DFT results

| formula | case | method | remark | result |
|---|---|---|---|---|
| reaction Mo((CH3)3CN)2* + O* → Mo(CH3C(CH2)(CH3)N)((CH3)3CN)* + OH* on Mo(321) | - | RPBE//rev-vdW-DF2 | this method puts whole depositions too far uphill | reaction energy (each species adsorbed separately) -0.33 eV |
| reaction of adsorbed Al(CH3) with adsorbed H to give adsorbed Al and adsorbed CH4 on the Al/Ir-terminated (110) surface of IrAl | - | rev-vdW-DF2 | this method puts whole depositions too far uphill | reaction energy (each species adsorbed separately) 0.91 eV |
| amorphous TiO2 with 4.1 OH per nm² | reaction O-H* + MoO2Cl2 → O-MoO2Cl* + HCl, 1.46 nm² cell | ωB97M-V//r²SCAN+rVV10 | not checked against measurements; one patch of a glass that a learned potential made | reaction energy (from the separated reactants to the adsorbed products) -1.12 eV; reaction energy (from the separated reactants to the separated products) -0.67 eV; desorption energy of the gaseous product 0.45 eV |
| reaction Al(CH3CH(CH2)CH3)2(N(CH3)2)* → Al(CH3CH(CH2)CH3)2* + N(CH3)2* on Al/Sc-terminated Al3Sc(111) | - | r²SCAN+rVV10//rev-vdW-DF2 | this method puts whole depositions too far uphill | reaction energy (each species adsorbed separately) 0.13 eV |
| the reaction SiF4* → SiF3* + F* on Ni/Si-terminated NiSi(111) | - | r²SCAN+rVV10//rev-vdW-DF2 | not checked against measurements | reaction energy (each species adsorbed separately) -1.19 eV |
| elementary step CHCHCCHO* + * → CHCHCCO* + H* on Cu(111) | - | rev-vdW-DF2 | not checked against measurements | reaction energy (each species adsorbed separately) 0.37 eV |
| reaction Ru(acac)2(CO)2* → Ru(acac)2(CO)* + CO* on Ru/Si-terminated CsCl-type RuSi(110) | acac: acetylacetonate | RPBE//rev-vdW-DF2 | this method puts whole depositions too far uphill | reaction energy (each species adsorbed separately) -1.10 eV |
| reaction Ta((CH3)3CN)(N(CH3)2)* → Ta(N(CH3)2)* + (CH3)3CN* on Si-terminated TaSi2(10-12) | - | optB88-vdW//rev-vdW-DF2 | this method puts whole depositions too far uphill | reaction energy (each species adsorbed separately) 0.46 eV |